DFT results

formula  space group  system  functional  relaxation volume in charge state 0 [Å3]  strain derivative of the formation energy in charge state 0 under tensile biaxial strain in the (001) plane [meV/%]  dE_f/dε for uniaxial stress ∥ [110] (ε > 0 in tension, q = 0, min. over orientations) [meV/%]  strain derivative of the defect formation energy for uniaxial stress along [110] (tensile strain positive), charge state 0, maximum over defect orientations [meV/%]
zinc-blende GaAs  F-43m  interstitial Pt, in its lowest form at each charge  HSE06  16.7  -87  -43  -42